- Li2AgMnCl6 (P1), neutral vacancy on the chlorine sublattice (V(Cl)) (site 3 of 6), 30-atom supercell: PBEsol+DMFT largest persistent d-electron local moment in the paramagnet 4.829 μB, largest equal-time local magnetic moment of any d shell 4.846 μB
- Hf3TiSe5Te3 (P3m1), chlorine-on-selenium substitution (Cl(Se)) (site 5 of 5), 20% Cl doping: PBEsol+DMFT largest persistent d-electron local moment in the paramagnet 0.144 μB, largest equal-time local magnetic moment of any d shell 1.516 μB
- MgCo (Fd-3m): PBEsol+DMFT largest persistent d-electron local moment in the paramagnet 0.640 μB, largest equal-time local magnetic moment of any d shell 1.511 μB
- ZrMnPt2 (I-4m2), (100) surface, 7.8 Å film: PBEsol+DMFT largest persistent d-electron local moment in the paramagnet 3.818 μB, largest equal-time local magnetic moment of any d shell 3.911 μB
- Cs3MnH5 (I4/mcm): PBEsol+DMFT largest persistent d-electron local moment in the paramagnet 4.703 μB, largest equal-time local magnetic moment of any d shell 4.736 μB
- Ba2SrMnS6 (Fm-3m): PBEsol+DMFT largest persistent d-electron local moment in the paramagnet 3.001 μB, largest equal-time local magnetic moment of any d shell 3.245 μB
- Mg2RhAl3 (R-3m): PBEsol+DMFT largest persistent d-electron local moment in the paramagnet 0.019 μB, largest equal-time local magnetic moment of any d shell 1.049 μB
- MoVSn2S8 (P3m1), bromine-on-sulfur substitution (Br(S)) (site 2 of 8), 1/32 substitution: PBEsol+DMFT largest persistent d-electron local moment in the paramagnet 0.751 μB, largest equal-time local magnetic moment of any d shell 1.920 μB
- LiLuNiGe (F-43m), (110) slab, t_film = 4.3 Å: PBEsol+DMFT largest persistent d-electron local moment in the paramagnet 0.000 μB, largest equal-time local magnetic moment of any d shell 0.977 μB, quasiparticle mass enhancement factor m*/m_b 1.058
- Co5NiSe8 (I-4m2), neutral Se vacancy (next to 4 Co), 28-atom cell: PBEsol+DMFT largest persistent d-electron local moment in the paramagnet 1.703 μB, largest equal-time local magnetic moment of any d shell 1.891 μB
- Bi2Si3O9 (P63/m), chromium-on-bismuth substitution (Cr(Bi)), 1/4 substitution: PBEsol+DMFT largest persistent d-electron local moment in the paramagnet 2.950 μB, largest equal-time local magnetic moment of any d shell 3.074 μB
- CuInCr4S8 (F-43m): PBEsol+DMFT largest persistent d-electron local moment in the paramagnet 3.052 μB, largest equal-time local magnetic moment of any d shell 3.284 μB
- FeCo3Ni2 (P3m1): PBEsol+DMFT largest persistent d-electron local moment in the paramagnet 1.282 μB, largest equal-time local magnetic moment of any d shell 2.182 μB, quasiparticle mass enhancement factor m*/m_b 2.184
- FeCoSi (Pnma): PBEsol+DMFT largest persistent d-electron local moment in the paramagnet 0.804 μB, largest equal-time local magnetic moment of any d shell 1.859 μB
- Ti2V2Mn (I4/mmm): PBEsol+DMFT largest persistent d-electron local moment in the paramagnet 0.308 μB, largest equal-time local magnetic moment of any d shell 1.927 μB, quasiparticle mass enhancement factor m*/m_b 1.312
- MgTi4O8 (F-43m), (001) slab, t_film = 12.6 Å: PBEsol+DMFT largest persistent d-electron local moment in the paramagnet 0.326 μB, largest equal-time local magnetic moment of any d shell 1.315 μB, quasiparticle mass enhancement factor m*/m_b 1.496